- single Mo adatom on monolayer h-BN: r2SCAN+rVV10 (remark: this method missed its lab check on metal adatoms) adsorption energy from the free atom (negative if bound) -0.247 eV
- isolated Hf atom on a single MoS2 layer: HSE06+D3(BJ)//r2SCAN+rVV10 (remark: the same calculation in r2SCAN+rVV10 missed its lab check on metal adatoms; the adatom is metastable, as it's lower once it enters or rearranges the surface) adsorption energy from the free atom (negative if bound) -2.972 eV